With HSE06 ΔSCF on r2SCAN geometries, we obtain for a Cl-for-C substitution neighboring a P-for-Si substitution in 4H-SiC (4H polytype, charge 0, on the C site with 4 Si at 1.88 to 1.90 Å and the Si site with 4 C at 1.89 to 1.90 Å, atom: Cl with 3 Si at 2.18 to 2.61 Å and 1 P at 2.74 Å, part of the defect) (remark: such values missed their lab check, which had only other elements) a Cl 2p core-level shift with respect to Cl_C in the +3 charge state of -2.21 eV.